{"compound": "isolated slab with 6 metal-atom layers built from bulk P21/c Hf0.5Zr0.5O2 in the (010) orientation", "system": "alternately stacked Hf and Zr planes, NH replacing O at a coverage of 1 per 27 Å² cell on each face", "method": "r2SCAN+rVV10", "remark": "not checked against measurements", "effective coordination number (ECoN) of cation layer 1, counted from the surface (average of the two surfaces)": 5.4, "effective coordination number (ECoN) of cation layer 2, counted from the surface (average of the two surfaces)": 6.55, "effective coordination number (ECoN) of cation layer 3, counted from the surface (average of the two surfaces)": 6.6}
{"compound": "Mo(110) (clean surface)", "system": "reaction MoCl5 → MoCl4* + Cl* at a full inhibitor layer of p-toluidine (bound by toluidine → C7H8N* + ½ H2; 2.0 per nm²), 1.54 nm² surface unit cell", "method": "rev-vdW-DF2//r2SCAN+rVV10", "remark": "not checked against measurements; the inhibitors move aside, over an unknown barrier", "reaction energy from the separated reactants to the adsorbed products [eV]": -2.34}
{"compound": "3C-SiC", "space_group": "F-43m", "system": "N on C's site next to a vacancy of C, 3C polytype, charge 0, spin 1/2, about Cs symmetry, nucleus: Si with 4 C at 1.88 to 1.89 Å, 3.05 Å from the atom with the most spin, mean of 2 alike", "method": "HSE06", "remark": "the isotropic part lacks core polarization", "Fermi-contact hyperfine coupling a for silicon-29 [MHz]": -9.48, "anisotropic ²⁹Si hyperfine constant b (A∥ = a + 2b) [MHz]": -1.34}
{"compound": "the gas-phase dissociative electron attachment e⁻ + Cu(O2CH) → Cu + O2CH⁻", "method": "CCSD(T)//ωB97X-D3(BJ)", "remark": "not checked against measurements", "thermodynamic threshold (T = 0 K) [eV]": 0.28}
{"compound": "NH3 binding to [Pb(H2O)6]²⁺ in water (giving [Pb(NH3)(H2O)5]²⁺ + H2O)", "method": "ωB97M-V/SMD//B3LYP-D4 with 12 explicit outer waters", "remark": "this method missed its lab check; the method's mean absolute error on like measurements is 1.8 log units", "decadic logarithm of the complexation constant at 25 °C": 3.7, "standard reaction free energy ΔG° at 25 °C [kJ mol⁻¹]": -21.3}
{"compound": "ZrO2", "space_group": "P4_2/nmc", "system": "Ru_{i}", "method": "DD-RSH-CAM", "remark": "a lower state may be missing; less sure for a partly filled d or f shell; a charge may not be stable; this method missed its lab check", "(1+/2+) level relative to the valence band maximum [eV]": 4.99, "(1+/2+) level's depth below the conduction band minimum [eV]": 1.67, "(0/1+) level relative to the valence band maximum [eV]": 5.02, "(0/1+) level's depth below the conduction band minimum [eV]": 1.64}
{"compound": "vapor-phase conversion of CrO2Cl2 and CO to CrOCl2 and CO2 via oxygen transfer", "method": "ωB97X-D3(BJ)", "r(Cr–O) of the reacting bond in the first reactant [angstrom]": 1.53, "Mayer bond order (MBO) of the reactive Cr–O bond in the first reactant": 2.04, "Hirshfeld partial charge on the Cr atom of the first reactant [e]": 0.70}
{"compound": "one V atom on free-standing pristine monolayer GaSe", "method": "r2SCAN+rVV10", "remark": "this method missed its lab check", "binding energy at the global-minimum site with respect to the free atom, positive if bound [eV]": 2.58, "most favorable site energy measured from bulk vanadium [eV]": 2.33}
{"compound": "Au", "space_group": "Fm-3m", "system": "Pd on Au's site next to a vacancy of Au, in the lowest form on its migration path", "method": "r²SCAN", "remark": "a rival form or path lies close; the same calculation in PBEsol missed its lab check", "relaxation volume [Å^3]": -11.1}
{"compound": "β-Si3N4", "space_group": "P63/m", "system": "Bi on Si's site, net spin 1 μB at charge 0 and 0 μB at charge -1, in a metastable form at charge -1", "method": "HISS", "remark": "one charge is never the lowest (negative U); this method missed its lab check", "(1−/0) level relative to the valence band maximum [eV]": 3.33, "(1−/0) level's depth below the conduction band minimum [eV]": 3.30}
{"compound": "the gas-phase reaction TaF4(hmds) → TaF4 + hmds", "system": "hmds: bis(trimethylsilyl)amido", "method": "PBE0-D3(BJ)", "remark": "not checked against measurements", "bond-breaking enthalpy at 298 K [kJ mol⁻¹]": 428.3, "molar reaction entropy Δ_rS_m at 298 K and 1 bar [J/(mol K)]": 229}
{"compound": "parallel bilayer InSe sliding from the AbbA BccB to the AbbA CaaC configuration", "system": "bottom-up stacking notation, uppercase anions", "method": "r2SCAN+rVV10", "remark": "not checked against measurements", "shear-type domain boundary energy (Frenkel-Kontorova) [eV/nm]": 0.653, "tensile domain wall energy (Frenkel-Kontorova model) [eV/nm]": 1.097, "tensile soliton width (Frenkel-Kontorova model) [nm]": 6.07}
{"compound": "gas-phase reaction MoOF4 + Si(NH2)(OSiH3)3 → MoO(NHSi(OSiH3)3)F3 + HF", "system": "second reactant: a molecular model of an amino group on oxide; surface modeled: silicon oxynitride", "method": "transition-state theory with Eckart tunneling on ωB97M-V//ωB97X-D3(BJ)", "remark": "not checked against measurements", "log₁₀[k∞(100 °C)/(cm³ molec⁻¹ s⁻¹)]": -19.1, "log₁₀[k∞(200 °C)/(cm³ molec⁻¹ s⁻¹)]": -18.4, "log₁₀[k∞(300 °C)/(cm³ molec⁻¹ s⁻¹)]": -18.0, "log₁₀[k∞(400 °C)/(cm³ molec⁻¹ s⁻¹)]": -17.6}
{"compound": "gaseous MnCl(CO)3", "system": "name: tricarbonylchloromanganese", "method": "B2GP-PLYP-D3(BJ)//ωB97X-D3(BJ)", "remark": "not checked against measurements", "adiabatic ionization energy [eV]": 7.71}
{"compound": "reaction Sc(acac)* → Sc(CH3C(O)CHC(CH2)O)* + H* on Al/Sc-terminated Al3Sc(111)", "system": "acac: acetylacetonate", "method": "rev-vdW-DF2", "remark": "this method missed its lab check", "transition-state energy relative to the adsorbed reactant [eV]": 0.79}
{"compound": "transition structure for Mo(CH3O)(OH)F4 formation by gas-phase addition of CH3OH to MoOF4", "system": "on the singlet potential energy surface", "method": "ωB97X-V", "r_H–O (breaking bond) [angstrom]": 1.28, "Mayer bond order for the H-O bond being cleaved": 0.35, "Mo-O distance (forming bond) [angstrom]": 2.03, "Mayer bond order of the developing molybdenum–oxygen bond": 0.72, "H-O distance (forming bond) [angstrom]": 1.17, "Mayer bond order of the developing hydrogen–oxygen bond": 0.53}
{"compound": "a-HfO2 slab with 6.7 surface OH per nm²", "system": "reaction O-H* + Hf(NMe2)4 → O-Hf(NMe2)3* + HNMe2 (Hf(NMe2)4 = tetrakis(dimethylamido)hafnium) at a full inhibitor layer of methanesulfonic acid (bound by MeSO3H + OH* → CH3SO3* + H2O; 4.2 per nm²), surface cell area 1.19 nm², p = 10 Pa", "method": "transition-state theory on optB88-vdW//r2SCAN+rVV10", "remark": "not checked against measurements; a surface atom is drawn up, over an unknown barrier; from a constrained structure, not a true saddle; one patch of a glass that a learned potential made; other bonds change too; the top may be a constrained point on the way into the layer; with estimated vibrations", "decadic logarithm of the reverse reaction rate constant, k in s⁻¹, at 250 °C": -2.5}
{"compound": "Ca-substituted polar orthorhombic HfO2 with Ca on 3.12% of cation sites and 1.56% of the O sites vacant to compensate it", "system": "(001)-oriented film at 0% epitaxial strain, biaxial, one Hf31CaO63 special quasirandom structure, uniform switching in which polar layers become spacers and vice versa", "method": "HSE06 on r2SCAN+rVV10 geometries", "remark": "not checked against measurements; the band's highest image may be no saddle", "ferroelectric switching barrier [meV per formula unit]": 67.0}
{"compound": "β-PdCl2", "space_group": "R-3", "method": "optB88-vdW//rev-vdW-DF2", "remark": "has imaginary modes; on a k-mesh that can miss the band edges", "calculated band gap Eg [eV]": 1.2}
{"compound": "a-SiO2 slab with 4.1 surface OH per nm²", "system": "reaction C2F3O2* + H* → CF3COOH at a full inhibitor layer of CF3COOH (bound by CF3COOH + OH* → C2O2F3* + H2O; 3.4 per nm²), 1.45 nm² surface unit cell", "method": "ωB97M-V//r2SCAN+rVV10", "remark": "r2SCAN+rVV10 missed its lab check on layers' densities and losses; one patch of a glass that a learned potential made; the adsorbed product is no minimum; the slab has a lower form", "E_rxn, adsorbed final state [eV]": 0.73, "gaseous product desorption energy [eV]": 0.71}
{"compound": "a-Al2O3 slab with 7.2 surface OH per nm²", "system": "reaction O-H* + Mo(NMe2)4 → O-Mo(NMe2)3* + HNMe2 (Mo(NMe2)4 = tetrakis(dimethylamido)molybdenum), surface cell area 1.11 nm², p = 10 Pa", "method": "transition-state theory on ωB97M-V//r2SCAN+rVV10", "remark": "r2SCAN+rVV10 missed its lab check on sticking probabilities; a lower path may exist; a lower, reacted state exists; a structure isn't fully relaxed; one patch of a glass that a learned potential made; the slab has a lower form", "log10 of the net rate per site in s⁻¹ at 150 °C, ignoring competing reactions": 4.2, "log10 of the net rate per site in s⁻¹ at 250 °C, ignoring competing reactions": 4.1, "log10 of the net rate per site in s⁻¹ at 350 °C, ignoring competing reactions": 3.8, "log10 of the net rate per site in s⁻¹ at 450 °C, ignoring competing reactions": 2.8}
{"compound": "D022 Al3Ti", "system": "r2SCAN lattice parameters and atomic positions", "method": "r2SCAN + Boltzmann transport with a constant mean free path", "remark": "this method missed its lab check; a component's sign depends on the scattering that is assumed", "ordinary RH (B ∥ a, B → 0, 295 K) [×10⁻¹⁰ m³/C]": 2.07, "RH (ordinary, B → 0, B ∥ c, T = 295 K, negative if electron-like) [×10⁻¹⁰ m³/C]": 2.57, "ordinary RH at 295 K (low-field limit, directional average, negative if electron-like) [×10⁻¹⁰ m³/C]": 2.23}
{"compound": "non-crystalline In-Zn oxide of metal composition In:Zn = 1:2", "system": "O atom (bonded to 1 In and 3 Zn; 2.51 Å from the defect) at an O vacancy (charge 0; the missing O was bonded to 2 In and 3 Zn; nearest metals Zn at 2.0 Å, In at 2.0 Å, Zn at 2.1 Å, In at 2.2 Å and Zn at 2.5 Å)", "method": "HSE06 on r2SCAN geometries", "remark": "such values missed their lab check; a learned potential made the glass; it may ionize in a larger cell", "¹⁷O quadrupolar coupling constant C_Q [MHz]": -1.90}
{"compound": "solid In(acac)(Me)2", "system": "molecular solid crystallizing in P-1, primitive cell containing 2 formula units", "method": "r2SCAN-D4//rev-vdW-DF2", "remark": "the same calculation in rev-vdW-DF2 missed its lab check on differences between like compounds", "electronic sublimation energy (no vibrational corrections) [kJ mol⁻¹]": 97.1, "enthalpy of sublimation at 298 K [kJ mol⁻¹]": 90.8, "D4 London dispersion contribution to the sublimation energy (no vibrations) [kJ mol⁻¹]": 46.7}
{"compound": "a-SiO2-coated a-InGaZnO4", "system": "O atom (bonded to 1 Si at 1.67 Å, 1 Ga at 1.87 Å and 1 In at 2.45 Å; at the interface) in a stack", "method": "PBEsol ΔSCF on HSE06 geometries", "remark": "atoms' shifts narrowly missed their lab check; one small model of the interface", "O 1s binding energy shift relative to the average inside the amorphous InGaZnO4 [eV]": 1.30, "ΔEB(O 1s, initial state) relative to the amorphous InGaZnO4 interior mean [eV]": 0.56, "total minus initial-state O 1s core-level shift (both relative to the mean line inside the amorphous InGaZnO4) [eV]": 0.74}
{"compound": "B-Ta2O5", "system": "K_{Ta}", "method": "r2SCAN with HSE06 band edges", "remark": "the host's gap is unsure; the carriers probably lie mostly on the host's atoms", "(1−/1+) level relative to the valence band maximum [eV]": 1.56, "(1−/1+) level's depth below the conduction band minimum [eV]": 3.18}
{"compound": "the gas-phase dissociation PdO(OH) → PdO + OH", "method": "B2GP-PLYP-D3(BJ)//ωB97X-D3(BJ)", "remark": "not checked against measurements", "D_0 [eV]": 2.69}
{"compound": "amorphous phase of In-Ga-Zn-O with 1:1:2 cation stoichiometry", "system": "Zn atom (bonded to 4 O; 3.40 Å from the defect) at an O vacancy (charge +2; the missing O was bonded to 2 In and 1 Ga; nearest metals In at 2.2 Å, Ga at 2.5 Å, In at 2.5 Å, Zn at 3.4 Å and In at 3.9 Å)", "method": "r²SCAN", "remark": "not checked against measurements; a learned potential made the glass; includes a lasting rearrangement of the glass; without the cell's charged background, about 0.2 eV higher per unit of positive charge; with the core hole its sign may differ", "initial-state Zn 1s core-level binding energy shift relative to the Zn average in the defect-free film [eV]": -0.10, "ΔEB(Zn 1s, initial state) with respect to the same site in the defect-free cell [eV]": 0.00}
{"compound": "gaseous BO2⁺", "system": "triplet, cation of: boron dioxide", "method": "PBE0-D3(BJ)//ωB97X-D3(BJ)", "remark": "the singlet is spin-contaminated, so the true gap is probably about twice this", "ΔE_elec(singlet − triplet) [eV]": 0.23}
{"compound": "the aqueous conversion of [TiO(C4H6O6)(H2O)4]²⁺ (distorted octahedral, singlet, ligand bound by 1 carboxyl O, protonated at alcohol O ×2 and carboxyl O ×2) to [TiO(C4H6O6)(H2O)3]²⁺ (octahedral, singlet, ligand bound by 1 alcohol OH and 1 carboxyl O, protonated at alcohol O, carboxyl O ×2 and coordinated alcohol O)", "system": "balanced by liquid water; ligand, in any protonation state: L-tartrate", "method": "ωB97M-V/SMD//B3LYP-D4 with no outer waters", "remark": "not checked against measurements", "standard-state Gibbs free energy change (25 °C) [kJ mol⁻¹]": -2.7}
{"compound": "amorphous phase of In-Ga-Zn-O with 3:2:1 cation stoichiometry", "system": "O atom (bonded to 2 In and 1 Ga; 3.90 Å from the defect) at interstitial H (charge +1; as a hydroxyl; nearest metals Ga at 2.4 Å, In at 2.6 Å, Zn at 2.6 Å, Ga at 2.8 Å and In at 3.1 Å)", "method": "r²SCAN", "remark": "such values missed their lab check; a learned potential made the glass", "¹⁷O quadrupolar coupling constant C_Q [MHz]": 4.75, "EFG tensor asymmetry": 0.23}
{"compound": "isolated Re atom on substrate-free 1H-MoS2 single layer with a same-side S vacancy pair on nearest-neighbour sites of the upper face", "method": "HSE06+rVV10 on r2SCAN+rVV10 geometries", "remark": "the same calculation in r2SCAN+rVV10 missed its lab check", "energy difference between the penetration transition state and an adatom on the pristine sheet, positive if the transition state is higher [eV]": -0.15}